Formula & Symmetry & System & Theory & Remark & Result \\
\hline
the gas-phase dissociation Ru(CO)3 → Ru(CO)2 + CO & - & - & B2GP-PLYP-D3(BJ)//ωB97X-D3(BJ) & not checked against measurements & bond dissociation energy at 0 K 1.74 eV \\
Mo(321) with adsorbed CHCCHCCH & - & - & rev-vdW-DF2 & - & net QTAIM charge on the adsorbate -2.15 e; adsorbate-induced work function change, one adsorbate per 1.11 nm² -0.21 eV; highest-frequency harmonic mode of the adsorbate 2993 cm⁻¹ \\
vanadium nitride (VN) & No. 187 & copper diffusion via vacancies, substitutional on the N site, paired with V_N & r²SCAN & not checked against measurements & solute–vacancy binding energy (positive = attractive) 0.50 eV \\
amorphous In-Ga-Zn oxide (In:Ga:Zn = 4:1:1) & - & O atom (bonded to 3 In at 2.05 to 2.22 Å), defect-free, quenched sample 2 & r²SCAN & such values missed their lab check; a learned potential made the glass & C_Q(¹⁷O) 5.63 MHz; η_Q 0.47 \\
the gas-phase reaction ZrCp2Br2 → ZrCp2Br + Br & - & - & a collision-limit estimate on ωB97M-V//PBE0-D3(BJ) & not checked against measurements & log10 of the upper limit to the high-pressure-limit rate constant (s⁻¹) at 200 °C -21.3; log10 of the upper limit to the high-pressure-limit rate constant (s⁻¹) at 300 °C -14.6; log10 of the upper limit to the high-pressure-limit rate constant (s⁻¹) at 400 °C -9.9 \\
gaseous CdI2 & - & name: cadmium diiodide & B2GP-PLYP-D3(BJ)//ωB97X-D3(BJ) & not checked against measurements; probably a little low, as the bonds to iodine come out too short & vertical electron affinity (VEA) 0.68 eV; first VDE of the corresponding monoanion 2.42 eV \\
Mo(C₆H₆)₂ adsorbed at the a-Si₃N₄ surface with 4.3 nm⁻² NH₂ and 4.3 nm⁻² NH & - & molecularly adsorbed at 0.86 per nm² & HSE06-D3//r²SCAN+rVV10 & not checked against measurements; one small patch, and a learned potential made the glass; the surface is metastable, as it has a lower form & E_ad (negative values indicate attraction to the surface) -0.93 eV \\
cubic boron arsenide & No. 216 & hydrogen interstitial neighboring a boron-site vacancy, ground-state structure at each charge state q & HSE & it may have changed its form; not checked against measurements & E_f(ε) − E_f(0) for charge state q = -1 with E_F at the VBM, biaxial strain ε = +2% in the (001) plane, most favorable orientation -364 meV \\
gas-phase dissociative electron attachment e⁻ + Si(OEt)2 → Si(OEt) + OEt⁻ & - & - & ωB97M-V//ωB97X-D3(BJ) & not checked against measurements & thermochemical onset at 0 K 3.22 eV \\
interstitially incorporated Mo in amorphous HfSiO₄ & - & charge q = +3, E_F − E_VBM = E_g/2, mean of the per-cell minimum-energy sites & DD-PBE0 on r²SCAN geometries & not checked against measurements; a learned potential made the glass & solution energy (atomic Mo reference) -4.20 eV \\
gas-phase dissociative ionization e⁻ + TaCl5(NMe3) → TaCl5⁺ + NMe3 + 2 e⁻ & - & - & r²SCAN-D4//ωB97X-D3(BJ) & not checked against measurements & thermochemical onset at 0 K 11.06 eV \\
4H-SiC(0001̄) with one C–H bond at every outermost C atom & - & band of the bend of CH bonded to three Si (mixed with the antisymmetric Si-C stretch of CH bonded to three Si; 11 modes per cell), 1.0 nm² surface cell & r²SCAN+rVV10 & not checked against measurements & IR intensity per cell from the dynamic dipole normal to the surface 0.0 km/mol \\
gas-phase reaction e + CF₂ClBr → CF₂Br + Cl⁺ + 2e & - & - & r²SCAN-D4//ωB97X-D3(BJ) & - & thermochemical onset at 0 K 16.32 eV \\
Si (Fd-3m) with As on 0.463% of the Si sites (2.3×10²⁰ cm⁻³) & - & periodic array of neutral dopants, at the undoped r2SCAN lattice, no spin-orbit coupling & LAK on r²SCAN geometries & not checked against measurements & E_F relative to the CB edge (undoped host, equal number of excess electrons, jellium countercharge) 0.115 eV \\
the gas-phase protolysis Al(CH3)3 + HCl → Al(CH3)2Cl + CH4 & - & - & ωB97X-D3(BJ) & - & activation entropy ΔS‡ at 298 K and 1 bar for the singlet pathway from isolated reactants -139.4 J/(mol K); zero-point vibrational energy contribution to the enthalpy of activation from separated reactants along the singlet path 3.3 kJ/mol \\
tetragonal P42/nmc phase of HfO₂ with 1.56% of the O sublattice left vacant without charge compensation & - & lattice-matched to the (001) plane of the polar phase at 0% biaxial strain, in its own lowest-energy orientation, Hf₃₂O₆₃ supercell & r²SCAN+rVV10 & - & mean q_B(Hf) 2.70 e; mean q_B(O) -1.37 e \\
dangling bond of Si3≡C• type near the SiO₂ interface with both polar faces of 4H-SiC (model 2) & - & 0.8 Å into the 4H-SiC from interface 2, the C face, (000-1), of 4H-SiC against SiO2, total charge 0, reaction: C• + H2 → C-H + H & r²SCAN + harmonic transition-state theory & one path at one site in one model; only H's modes are counted; no tunnelling; the same calculation in HSE06 missed its lab check & forward H/D kinetic isotope effect at 125 °C 4.0; forward H/D kinetic isotope effect at 400 °C 2.7; hydrogen-to-deuterium isotope effect on the backward reaction rate at 125 °C 2.5; hydrogen-to-deuterium isotope effect on the backward reaction rate at 400 °C 2.0 \\
OH-terminated α-cristobalite SiO₂(101) bearing 4.9 single Si–OH groups per square nanometer & - & Sn atom (bonded to 4 O, and to 2 O of the surface) of intact adsorbed Sn(OMe)4, 0.61 nm⁻² coverage & PBEsol ΔSCF on r²SCAN+rVV10 geometries & not checked against measurements & core-level Sn 3d5/2 binding-energy shift (relative to Sn bonded to 4 O in gaseous Sn(OMe)4) -0.26 eV \\
the reaction SiH2CH3* → CH3* + SiH2* on Ru(0001) & - & - & RPBE//rev-vdW-DF2 & a bond is so stretched that an adsorbate may be little more than its pieces; the barrier may be far too high, as the path may not begin at the reactant's lowest pose & activation barrier relative to the adsorbed reactant 1.26 eV \\
copper (Cu) & No. 225 & [11̄2]-oriented step edge on the (110) face, unreconstructed monatomic step, vicinal (11 9 1̄) surface, terrace width 10.3 Å, Cu atom with coordination number 10 (cutoff 3.03 Å) & GGA-PBEsol & - & displacement u_⊥ from the bulk lattice site (normal to the vicinal plane, positive outwards) 0.01 Å; mean bond strain with respect to the bulk crystal -0.5 %; centre of the occupied d band (ε_d − E_F) -2.70 eV \\
CHCC adsorbed on C49 TiSi₂(021) with Si termination (a < c < b setting) & - & - & RPBE//rev-vdW-DF2 & the same calculation in rev-vdW-DF2 missed its lab check & formation energy (reference species: CH₄(g), H₂(g)) 4.90 eV \\
wurtzite GaN co-doped with Ca (16.7% of cation sites) and Si (16.7% of cation sites) & - & (0001) growth plane, +2% biaxial strain, one quasi-random Ga₃₂Ca₈Si₈N₄₈ simulation cell, free of domain walls & GGA-PBEsol & not checked against measurements & 33 component of the piezoelectric stress tensor e 1.13 C/m²; 31 component of the piezoelectric stress tensor e -0.24 C/m²; 15 component of the piezoelectric stress tensor e -0.17 C/m²; effective piezoelectric stress coefficient e31,f of a clamped film -0.65 C/m² \\
HfO₂ (polar orthorhombic Pca2₁) doped with Sr on 3.12% of the cation sublattice and charge-balanced by vacancies on 1.56% of O sites & - & biaxially strained (-3%) (111) film, single Hf₃₁SrO₆₃ SQS, coherent polarization reversal through the tetragonal structure & DFT-LDA & the same calculation in r2SCAN+rVV10 missed its lab check; the tetragonal structure is no minimum here, so the path may pass by others; real films switch at far lower fields & intrinsic coercive field from the maximum slope of the switching path, forward 17.0 MV/cm; E_c,int from the path's maximum slope, backward direction 14.0 MV/cm \\
gas-phase reaction Bi(nPr)3 → Bi(nPr)2 + nPr & - & - & r²SCAN-D4//PBE0-D3(BJ) & not checked against measurements & BDE_298 181.1 kJ/mol \\
amorphous indium gallium zinc oxide with an atomic ratio of In:Ga:Zn = 3:2:1 & - & O atom (bonded to 3 In and 1 Ga; 3.02 Å from the defect) at an O vacancy holding two H (charge +2; as one H on metal and a hydroxyl; the missing O was bonded to 2 In, 1 Ga and 1 Zn; nearest metals Ga at 1.9 Å, Zn at 2.4 Å, In at 2.7 Å, In at 3.0 Å and In at 3.7 Å) & LAK on r²SCAN geometries & such values missed their lab check; a learned potential made the glass; the sign means little, as η is near 1 & C_Q(¹⁷O) -2.55 MHz \\
shorted metal-ferroelectric-metal structure of Pca2_1 Hf₀.₅Zr₀.₅O₂(111) with Ru(0001) as top and bottom electrodes & - & 6 cation planes thick, ordered alloy, hcp Ru strained to fit the film, abrupt single-domain model, polarization counted from cubic fluorite, polarized from bottom to top, with one O vacancy just under cation plane 6 from the bottom (by its place in the cubic fluorite), on a site that is threefold in the bulk, one per 45 Å², neutral cell, planes counted from the interface that the polarization points away from & r²SCAN+rVV10 & not checked against measurements & energy shift of the bands in cation layer 1 upon defect formation (E_F set to zero) -0.07 eV; energy shift of the bands in cation layer 2 upon defect formation (E_F set to zero) -0.19 eV; energy shift of the bands in cation layer 3 upon defect formation (E_F set to zero) -0.33 eV; energy shift of the bands in cation layer 4 upon defect formation (E_F set to zero) -0.43 eV; energy shift of the bands in cation layer 5 upon defect formation (E_F set to zero) -0.52 eV; energy shift of the bands in cation layer 6 upon defect formation (E_F set to zero) 0.02 eV \\
amorphous InGaZnO4 of low density (5.24 g/cm³) & - & Ga atom (bonded to 4 O at 1.80 to 1.92 Å), defect-free, quenched sample 8 & r²SCAN with semicore states & such values missed their lab check; a learned potential made the glass & NQCC C_Q for Ga-71 -20.5 MHz \\
c-silicon & - & substitutional scandium impurity, Sc relaxes away from the ideal site, net defect charge +1, phonon scattering by carriers not included & HSE06 (partly with r²SCAN force constants) + T-matrix and Boltzmann transport & the same calculation in r2SCAN missed its lab check on dopants that give free carriers; rough, as its electronic state depends on the k-points; rough, as it relaxed to another structure than r2SCAN's; that move may be an artifact of one k-point; rough, as its distortion may be an artifact of one k-point & threshold defect concentration (10% decrease in lattice thermal conductivity κ_lat, 300 K) 1.6e+18 cm^-3; threshold defect concentration (50% decrease in lattice thermal conductivity κ_lat, 300 K) 3e+19 cm^-3 \\
Ga–O bond cleavage in Ga(OH)₂(H₂O)-OGa(OH)₂(H₂O) (a cluster model of Ga₂O₃) by H₂O₂ in aqueous solution with the reagent's O–O bond left intact & - & with 3 extra explicit water molecules and 1 M etchant, route where the new group first attaches to the metal & PBE0-D3(BJ)/SMD//B3LYP-D4 & this method missed its lab check; the metal has fewer neighbors than in many solids, so may react far more easily than its film; the metal may hold too few waters; ωB97M-V's barriers on metals are below measured ones; forms with a further bridge, which can be much lower, were left out & ΔG‡(25 °C, largest rise from reactants or any earlier minimum) 41.3 kJ/mol; log10(k_Eyring/s⁻¹) per bond at 25 °C with 1 mol/L etchant 5.6 \\
the reaction Ta(CH3OH)(CH3O)2(NH)* → Ta(CH3O)2(NH)* + CH3OH* on N-terminated ε-TaN(10-11) & - & - & RPBE//rev-vdW-DF2 & this method puts whole depositions too far uphill & energy of reaction with all species adsorbed separately -0.74 eV \\
gaseous BBr3(py) & - & name: tribromo(pyridine)boron & ωB97M-V//ωB97X-D3(BJ) & - & contribution of bromine 4p atomic orbitals to the molecular orbital that loses an electron on vertical ionization 100 %; root-mean-square orbital radius r_rms of the electron removed by vertical ionization 2.3 Å \\
bare α-Al2O3(0001) & - & ordered monolayer of the alcohol C12H26O (R-OH → RO* + H*, R = dodecyl, H* on a surface anion), 3.41 molecules per nm², 2 per cell & BEEF-vdW on rev-vdW-DF2 geometries & this kind of calculation missed its lab check; such changes were mostly too negative & coating-induced vacuum level shift without band bending 1.11 eV \\